DFT results

Q: What does PBEsol give for Ag4Al5 (P-1)?
A: The mean atomic volume is 16.2 Å^3/atom.

Task: estimate the HSE06 result for LaCrCl₃F₃ (Fmm2).
Answer: mean atomic volume 25.0 Å^3/atom

Q: What does r²SCAN give for CoAl (P2₁3)?
A: The mean atomic volume is 11.8 Å^3/atom.

Q: What does PBEsol give for Ba3Fe2O8 (R-3m)?
A: The mean atomic volume is 15.1 Å^3/atom.